First-principles data

- two-layer pseudowollastonite (calcium metasilicate): r2SCAN+rVV10 formation energy -3.30 eV/atom [experimental value: formation enthalpy = -1631 kJ/mol (α-wollastonite, 298 K, α denotes the high-temperature form)]